r²SCAN run on calcium magnesium niobium oxide (Ca₃MgNb₂O₉) (P3c1) finished: atomic volume = 12.1 Å³/atom
r²SCAN+rVV10 run on La-Th compound La₃Th₅ (Im-3m) finished: D_calc = 10.12 g/cm^3, decomposition energy (negative if stable) = 38 meV/atom, E_coh = 5.52 eV atom⁻¹, N(EF) = 1.43 per eV per atom